Formula; Symmetry; System; Functional; Remark; Average lattice thermal conductivity at 600 K from the Boltzmann transport equation (HSE06, mass of one element changed) [W m⁻¹ K⁻¹]; Lattice thermal conductivity along the most conductive direction at 600 K from the Boltzmann transport equation (HSE06, atomic mass of one element changed) [W m⁻¹ K⁻¹]; Smallest eigenvalue of κ_lat (HSE06, phonon BTE, T = 600 K, one element's mass altered) [W m⁻¹ K⁻¹]; κL,max/κL,min at 600 K (HSE06 phonon BTE, mass of one element altered); Directionally averaged lattice thermal conductivity of the isotopically pure crystal at 600 K from the Boltzmann transport equation using HSE06, with an altered atomic mass for one element [W m⁻¹ K⁻¹]; a-axis lattice thermal conductivity at 600 K (BTE, HSE06, atomic mass of one element modified) [W m⁻¹ K⁻¹]
Cr2 O5 Si1; I4_1/amd, No. 141; temperature: 600, mass of: Cr, mass: 27.0; Boltzmann equation in the hybrid HSE06, with Cr's mass set to 27; without scattering by spins; 14.75; 17.90; 8.46; 2.12; 14.79; 17.90